Simulation summary

Task: estimate the HSE06 (partly with r²SCAN force constants) + T-matrix and Boltzmann transport result for Ge on Si's site in β-Si3N4 [P63/m] (neutral, 1e20 defects/cm³) (remark: the same calculation in r2SCAN missed its lab check; this method makes the pure crystal's conductivity far too high).
Answer: average phonon-defect scattering rate at 2 THz due to the mass difference only 0.37 ns⁻¹, average phonon-defect scattering rate at 3 THz due to the mass difference only 3.0 ns⁻¹, average phonon-defect scattering rate at 4 THz due to the mass difference only 9.1 ns⁻¹, average phonon-defect scattering rate at 6 THz due to the mass difference only 85 ns⁻¹, average phonon-defect scattering rate at 8 THz due to the mass difference only 75 ns⁻¹ and average phonon-defect scattering rate at 12 THz due to the mass difference only 50 ns⁻¹

Q: What does r²SCAN + T-matrix and Boltzmann transport give for Fe at the Si position in zinc-blende SiC (charge +1, 1 unpaired electron, no free-carrier scattering, 1e20 defects/cm³) (remark: this method missed its lab check on dopants that give free carriers; leaves out scattering by the defect's spin or reorientation)?
A: The average phonon-defect scattering rate at 2 THz due to the mass difference only is 0.070 ns⁻¹, the average phonon-defect scattering rate at 3 THz due to the mass difference only is 0.42 ns⁻¹, the average phonon-defect scattering rate at 4 THz due to the mass difference only is 1.7 ns⁻¹, the average phonon-defect scattering rate at 6 THz due to the mass difference only is 21 ns⁻¹, the average phonon-defect scattering rate at 8 THz due to the mass difference only is 100 ns⁻¹ and the average phonon-defect scattering rate at 12 THz due to the mass difference only is 41 ns⁻¹.

Q: What does PBEsol (partly with r²SCAN force constants) + T-matrix and Boltzmann transport give for Mo at the Al position in AlAs (charge +1, 2 unpaired electrons, no free-carrier scattering, 1e20 defects/cm³) (remark: the same calculation in r2SCAN missed its lab check on dopants that give free carriers; leaves out scattering by the defect's spin or reorientation)?
A: The average phonon-defect scattering rate at 0.5 THz due to the mass difference only is 0.018 ns⁻¹, the average phonon-defect scattering rate at 1 THz due to the mass difference only is 0.39 ns⁻¹, the average phonon-defect scattering rate at 1.5 THz due to the mass difference only is 4.0 ns⁻¹, the average phonon-defect scattering rate at 2 THz due to the mass difference only is 40 ns⁻¹, the average phonon-defect scattering rate at 3 THz due to the mass difference only is 23 ns⁻¹ and the average phonon-defect scattering rate at 4 THz due to the mass difference only is 19 ns⁻¹.

Task: estimate the PBEsol (partly with r²SCAN force constants) + T-matrix and Boltzmann transport result for Sb at the Ga position in beta-Ga₂O₃ [C2/m] (octahedral Ga site, neutral, 1e20 defects/cm³) (remark: the same calculation in r2SCAN missed its lab check).
Answer: average phonon-defect scattering rate at 1.5 THz due to the mass difference only 0.34 ns⁻¹, average phonon-defect scattering rate at 2 THz due to the mass difference only 1.6 ns⁻¹, average phonon-defect scattering rate at 3 THz due to the mass difference only 17 ns⁻¹, average phonon-defect scattering rate at 4 THz due to the mass difference only 27 ns⁻¹ and average phonon-defect scattering rate at 6 THz due to the mass difference only 12 ns⁻¹

Task: estimate the PBEsol (partly with r²SCAN force constants) + T-matrix and Boltzmann transport result for Sb on B's site in cubic BAs [F-43m] (charge +1, 1 unpaired electron, no free-carrier scattering, 1e20 defects/cm³) (remark: the same calculation in r2SCAN missed its lab check on dopants that give free carriers; leaves out scattering by the defect's spin or reorientation; from a small supercell, whose images affect the defect strongly).
Answer: average phonon-defect scattering rate at 1.5 THz due to the mass difference only 0.72 ns⁻¹, average phonon-defect scattering rate at 2 THz due to the mass difference only 3.1 ns⁻¹, average phonon-defect scattering rate at 3 THz due to the mass difference only 53 ns⁻¹, average phonon-defect scattering rate at 4 THz due to the mass difference only 95 ns⁻¹, average phonon-defect scattering rate at 6 THz due to the mass difference only 32 ns⁻¹ and average phonon-defect scattering rate at 8 THz due to the mass difference only 43 ns⁻¹

Q: What does HSE06 (partly with r²SCAN force constants) + T-matrix and Boltzmann transport give for Ti on B's site in BN [F-43m] (charge +1, no free-carrier scattering, 1e20 defects/cm³) (remark: the same calculation in r2SCAN missed its lab check on dopants that give free carriers; from a small supercell, whose images affect the defect strongly)?
A: The average phonon-defect scattering rate at 3 THz due to the mass difference only is 0.21 ns⁻¹, the average phonon-defect scattering rate at 4 THz due to the mass difference only is 0.78 ns⁻¹, the average phonon-defect scattering rate at 6 THz due to the mass difference only is 6.2 ns⁻¹, the average phonon-defect scattering rate at 8 THz due to the mass difference only is 45 ns⁻¹, the average phonon-defect scattering rate at 12 THz due to the mass difference only is 220 ns⁻¹ and the average phonon-defect scattering rate at 16 THz due to the mass difference only is 75 ns⁻¹.

Q: What does PBEsol (partly with r²SCAN force constants) + T-matrix and Boltzmann transport give for W at the Al position in α-Al₂O₃ [R3̄c] (neutral, 3 unpaired electrons, 1e20 defects/cm³) (remark: the same calculation in r2SCAN missed its lab check; leaves out scattering by the defect's spin or reorientation)?
A: The average phonon-defect scattering rate at 2 THz due to the mass difference only is 5.0 ns⁻¹, the average phonon-defect scattering rate at 3 THz due to the mass difference only is 90 ns⁻¹, the average phonon-defect scattering rate at 4 THz due to the mass difference only is 510 ns⁻¹, the average phonon-defect scattering rate at 6 THz due to the mass difference only is 76 ns⁻¹, the average phonon-defect scattering rate at 8 THz due to the mass difference only is 66 ns⁻¹ and the average phonon-defect scattering rate at 12 THz due to the mass difference only is 39 ns⁻¹.

Task: estimate the HSE06 (partly with r²SCAN force constants) + T-matrix and Boltzmann transport result for Y at the Ga position in GaAs (neutral, 1e20 defects/cm³) (remark: the same calculation in r2SCAN missed its lab check; from a small supercell, whose images affect the defect strongly).
Answer: average phonon-defect scattering rate at 0.5 THz due to the mass difference only 0.00081 ns⁻¹, average phonon-defect scattering rate at 1 THz due to the mass difference only 0.017 ns⁻¹, average phonon-defect scattering rate at 1.5 THz due to the mass difference only 0.14 ns⁻¹, average phonon-defect scattering rate at 2 THz due to the mass difference only 1.4 ns⁻¹, average phonon-defect scattering rate at 3 THz due to the mass difference only 2.6 ns⁻¹ and average phonon-defect scattering rate at 4 THz due to the mass difference only 0.42 ns⁻¹

Q: What does HSE06 (partly with r²SCAN force constants) + T-matrix and Boltzmann transport give for Cl at the O position in MgO (charge +1, no free-carrier scattering, 1e20 defects/cm³) (remark: the same calculation in r2SCAN missed its lab check on dopants that give free carriers)?
A: The average phonon-defect scattering rate at 2 THz due to the mass difference only is 0.058 ns⁻¹, the average phonon-defect scattering rate at 3 THz due to the mass difference only is 0.31 ns⁻¹, the average phonon-defect scattering rate at 4 THz due to the mass difference only is 1.1 ns⁻¹, the average phonon-defect scattering rate at 6 THz due to the mass difference only is 7.7 ns⁻¹, the average phonon-defect scattering rate at 8 THz due to the mass difference only is 19 ns⁻¹ and the average phonon-defect scattering rate at 12 THz due to the mass difference only is 20 ns⁻¹.

Q: What does HSE06 (partly with r²SCAN force constants) + T-matrix and Boltzmann transport give for a substitutional O dopant in Si (charge -1, 1 unpaired electron, O relaxed off the site, like an interstitial beside a vacancy, no free-carrier scattering, 1e20 defects/cm³) (remark: the same calculation in r2SCAN missed its lab check on dopants that give free carriers; leaves out scattering by the defect's spin or reorientation; from a small supercell, whose images affect the defect strongly)?
A: The average phonon-defect scattering rate at 1 THz due to the mass difference only is 0.0047 ns⁻¹, the average phonon-defect scattering rate at 1.5 THz due to the mass difference only is 0.025 ns⁻¹, the average phonon-defect scattering rate at 2 THz due to the mass difference only is 0.083 ns⁻¹, the average phonon-defect scattering rate at 3 THz due to the mass difference only is 0.57 ns⁻¹, the average phonon-defect scattering rate at 4 THz due to the mass difference only is 3.6 ns⁻¹ and the average phonon-defect scattering rate at 6 THz due to the mass difference only is 12 ns⁻¹.

Q: What does HSE06 (partly with r²SCAN force constants) + T-matrix and Boltzmann transport give for P on In's site in ZnInGaO4 [R3m] (ordered model, charge +2, no free-carrier scattering, 1e20 defects/cm³) (remark: the same calculation in r2SCAN missed its lab check on dopants that give free carriers; the real, disordered material conducts heat much less well)?
A: The average phonon-defect scattering rate at 0.5 THz due to the mass difference only is 0.0075 ns⁻¹, the average phonon-defect scattering rate at 1 THz due to the mass difference only is 0.11 ns⁻¹, the average phonon-defect scattering rate at 1.5 THz due to the mass difference only is 0.56 ns⁻¹, the average phonon-defect scattering rate at 2 THz due to the mass difference only is 1.4 ns⁻¹, the average phonon-defect scattering rate at 3 THz due to the mass difference only is 11 ns⁻¹ and the average phonon-defect scattering rate at 4 THz due to the mass difference only is 24 ns⁻¹.

Q: What does HSE06 (partly with r²SCAN force constants) + T-matrix and Boltzmann transport give for W on Sn's site in rutile SnO2 [P42/mnm] (charge +2, no free-carrier scattering, 1e20 defects/cm³) (remark: the same calculation in r2SCAN missed its lab check on dopants that give free carriers; the change in the bonds probably reaches beyond the atoms calculated)?
A: The average phonon-defect scattering rate at 1.5 THz due to the mass difference only is 0.30 ns⁻¹, the average phonon-defect scattering rate at 2 THz due to the mass difference only is 1.4 ns⁻¹, the average phonon-defect scattering rate at 3 THz due to the mass difference only is 19 ns⁻¹, the average phonon-defect scattering rate at 4 THz due to the mass difference only is 19 ns⁻¹, the average phonon-defect scattering rate at 6 THz due to the mass difference only is 14 ns⁻¹ and the average phonon-defect scattering rate at 8 THz due to the mass difference only is 11 ns⁻¹.

Q: What does PBEsol (partly with r²SCAN force constants) + T-matrix and Boltzmann transport give for Y at the Ga position in GaP (neutral, 1e20 defects/cm³) (remark: the same calculation in r2SCAN missed its lab check; from a small supercell, whose images affect the defect strongly)?
A: The average phonon-defect scattering rate at 0.5 THz due to the mass difference only is 0.00085 ns⁻¹, the average phonon-defect scattering rate at 1 THz due to the mass difference only is 0.017 ns⁻¹, the average phonon-defect scattering rate at 1.5 THz due to the mass difference only is 0.12 ns⁻¹, the average phonon-defect scattering rate at 2 THz due to the mass difference only is 0.86 ns⁻¹ and the average phonon-defect scattering rate at 3 THz due to the mass difference only is 7.1 ns⁻¹.

Task: estimate the HSE06 (partly with r²SCAN force constants) + T-matrix and Boltzmann transport result for As on N's site in wurtzite GaN [P63mc] (charge +1, 1 unpaired electron, no free-carrier scattering, 1e20 defects/cm³) (remark: the same calculation in r2SCAN missed its lab check on dopants that give free carriers; leaves out scattering by the defect's spin or reorientation; rough, as its electronic state depends on the k-points).
Answer: average phonon-defect scattering rate at 1 THz due to the mass difference only 0.034 ns⁻¹, average phonon-defect scattering rate at 1.5 THz due to the mass difference only 0.18 ns⁻¹, average phonon-defect scattering rate at 2 THz due to the mass difference only 0.62 ns⁻¹, average phonon-defect scattering rate at 3 THz due to the mass difference only 4.3 ns⁻¹, average phonon-defect scattering rate at 4 THz due to the mass difference only 22 ns⁻¹ and average phonon-defect scattering rate at 6 THz due to the mass difference only 12 ns⁻¹

Q: What does HSE06 (partly with r²SCAN force constants) + T-matrix and Boltzmann transport give for P at the Sb position in GaSb (neutral, 1e20 defects/cm³) (remark: the same calculation in r2SCAN missed its lab check)?
A: The average phonon-defect scattering rate at 0.5 THz due to the mass difference only is 0.026 ns⁻¹, the average phonon-defect scattering rate at 1 THz due to the mass difference only is 0.46 ns⁻¹, the average phonon-defect scattering rate at 1.5 THz due to the mass difference only is 4.1 ns⁻¹, the average phonon-defect scattering rate at 2 THz due to the mass difference only is 20 ns⁻¹ and the average phonon-defect scattering rate at 3 THz due to the mass difference only is 38 ns⁻¹.

Task: estimate the HSE06 (partly with r²SCAN force constants) + T-matrix and Boltzmann transport result for Sn at the Hf position in monoclinic HfO₂ [P2₁/c] (neutral, 1e20 defects/cm³) (remark: the same calculation in r2SCAN missed its lab check; the host's anharmonic force constants fit less well than usual).
Answer: average phonon-defect scattering rate at 1.5 THz due to the mass difference only 0.13 ns⁻¹, average phonon-defect scattering rate at 2 THz due to the mass difference only 0.46 ns⁻¹, average phonon-defect scattering rate at 3 THz due to the mass difference only 3.5 ns⁻¹, average phonon-defect scattering rate at 4 THz due to the mass difference only 15 ns⁻¹, average phonon-defect scattering rate at 6 THz due to the mass difference only 23 ns⁻¹ and average phonon-defect scattering rate at 8 THz due to the mass difference only 33 ns⁻¹

Task: estimate the PBEsol (partly with r²SCAN force constants) + T-matrix and Boltzmann transport result for Ca at the In position in InAs (charge -1, no free-carrier scattering, 1e20 defects/cm³) (remark: the same calculation in r2SCAN missed its lab check on dopants that give free carriers; the host's gap nearly or wholly closes in this functional).
Answer: average phonon-defect scattering rate at 0.5 THz due to the mass difference only 0.031 ns⁻¹, average phonon-defect scattering rate at 1 THz due to the mass difference only 0.76 ns⁻¹, average phonon-defect scattering rate at 1.5 THz due to the mass difference only 12 ns⁻¹ and average phonon-defect scattering rate at 2 THz due to the mass difference only 28 ns⁻¹

Q: What does PBEsol (partly with r²SCAN force constants) + T-matrix and Boltzmann transport give for Sc at the Zn position in ZnO (charge +1, no free-carrier scattering, 1e20 defects/cm³) (remark: the same calculation in r2SCAN missed its lab check on dopants that give free carriers; the longest shear waves are probably too slow)?
A: The average phonon-defect scattering rate at 0.5 THz due to the mass difference only is 0.0012 ns⁻¹ and the average phonon-defect scattering rate at 1 THz due to the mass difference only is 0.018 ns⁻¹.

Task: estimate the PBEsol (partly with r²SCAN force constants) + T-matrix and Boltzmann transport result for a substitutional O dopant in Ge (charge -2, O relaxed off the site, like an interstitial beside a vacancy, no free-carrier scattering, 1e20 defects/cm³) (remark: the same calculation in r2SCAN missed its lab check on dopants that give free carriers; rough, as its electronic state depends on the k-points; the host's gap nearly or wholly closes in this functional; rough, as it relaxed to another structure than r2SCAN's; that move may be an artifact of one k-point; rough, as its distortion may be an artifact of one k-point).
Answer: average phonon-defect scattering rate at 0.5 THz due to the mass difference only 0.0083 ns⁻¹, average phonon-defect scattering rate at 1 THz due to the mass difference only 0.14 ns⁻¹, average phonon-defect scattering rate at 1.5 THz due to the mass difference only 0.93 ns⁻¹, average phonon-defect scattering rate at 2 THz due to the mass difference only 5.5 ns⁻¹, average phonon-defect scattering rate at 3 THz due to the mass difference only 28 ns⁻¹ and average phonon-defect scattering rate at 4 THz due to the mass difference only 7.0 ns⁻¹

Q: What does PBEsol (partly with r²SCAN force constants) + T-matrix and Boltzmann transport give for C at the Al position in zinc-blende AlP [F4̄3m] (charge +1, no free-carrier scattering, 1e20 defects/cm³) (remark: the same calculation in r2SCAN missed its lab check on dopants that give free carriers)?
A: The average phonon-defect scattering rate at 1 THz due to the mass difference only is 0.013 ns⁻¹, the average phonon-defect scattering rate at 1.5 THz due to the mass difference only is 0.069 ns⁻¹, the average phonon-defect scattering rate at 2 THz due to the mass difference only is 0.25 ns⁻¹, the average phonon-defect scattering rate at 3 THz due to the mass difference only is 2.2 ns⁻¹, the average phonon-defect scattering rate at 4 THz due to the mass difference only is 12 ns⁻¹ and the average phonon-defect scattering rate at 6 THz due to the mass difference only is 39 ns⁻¹.

Q: What does HSE06 (partly with r²SCAN force constants) + T-matrix and Boltzmann transport give for a substitutional La dopant in cubic diamond (C) (charge +1, no free-carrier scattering, 1e20 defects/cm³) (remark: the same calculation in r2SCAN missed its lab check on dopants that give free carriers; from a small supercell, whose images affect the defect strongly)?
A: The average phonon-defect scattering rate at 4 THz due to the mass difference only is 9.3 ns⁻¹, the average phonon-defect scattering rate at 6 THz due to the mass difference only is 240 ns⁻¹, the average phonon-defect scattering rate at 8 THz due to the mass difference only is 710 ns⁻¹, the average phonon-defect scattering rate at 12 THz due to the mass difference only is 96 ns⁻¹, the average phonon-defect scattering rate at 16 THz due to the mass difference only is 59 ns⁻¹ and the average phonon-defect scattering rate at 24 THz due to the mass difference only is 75 ns⁻¹.

Task: estimate the PBEsol (partly with r²SCAN force constants) + T-matrix and Boltzmann transport result for Nb at the In position in cubic In₂O₃ (C2-symmetric In site, charge +2, no free-carrier scattering, 1e20 defects/cm³) (remark: the same calculation in r2SCAN missed its lab check on dopants that give free carriers).
Answer: average phonon-defect scattering rate at 0.5 THz due to the mass difference only 0.00062 ns⁻¹, average phonon-defect scattering rate at 1 THz due to the mass difference only 0.0099 ns⁻¹, average phonon-defect scattering rate at 1.5 THz due to the mass difference only 0.052 ns⁻¹, average phonon-defect scattering rate at 2 THz due to the mass difference only 0.18 ns⁻¹, average phonon-defect scattering rate at 3 THz due to the mass difference only 1.3 ns⁻¹ and average phonon-defect scattering rate at 4 THz due to the mass difference only 4.4 ns⁻¹

Task: estimate the PBEsol (partly with r²SCAN force constants) + T-matrix and Boltzmann transport result for Mn at the Si position in zinc-blende Ge₀.₅Si₀.₅ (ordered model, neutral, 3 unpaired electrons, 1e20 defects/cm³) (remark: the same calculation in r2SCAN missed its lab check; leaves out scattering by the defect's spin or reorientation; rough, as its electronic state depends on the k-points; the real, disordered material conducts heat much less well).
Answer: average phonon-defect scattering rate at 0.5 THz due to the mass difference only 0.0017 ns⁻¹, average phonon-defect scattering rate at 1 THz due to the mass difference only 0.030 ns⁻¹, average phonon-defect scattering rate at 1.5 THz due to the mass difference only 0.20 ns⁻¹, average phonon-defect scattering rate at 2 THz due to the mass difference only 1.4 ns⁻¹, average phonon-defect scattering rate at 3 THz due to the mass difference only 8.2 ns⁻¹ and average phonon-defect scattering rate at 4 THz due to the mass difference only 4.9 ns⁻¹

Task: estimate the HSE06 (partly with r²SCAN force constants) + T-matrix and Boltzmann transport result for Hf at the In position in InP (charge +1, no free-carrier scattering, 1e20 defects/cm³) (remark: the same calculation in r2SCAN missed its lab check on dopants that give free carriers).
Answer: average phonon-defect scattering rate at 0.5 THz due to the mass difference only 0.015 ns⁻¹, average phonon-defect scattering rate at 1 THz due to the mass difference only 0.42 ns⁻¹, average phonon-defect scattering rate at 1.5 THz due to the mass difference only 8.0 ns⁻¹, average phonon-defect scattering rate at 2 THz due to the mass difference only 23 ns⁻¹ and average phonon-defect scattering rate at 3 THz due to the mass difference only 11 ns⁻¹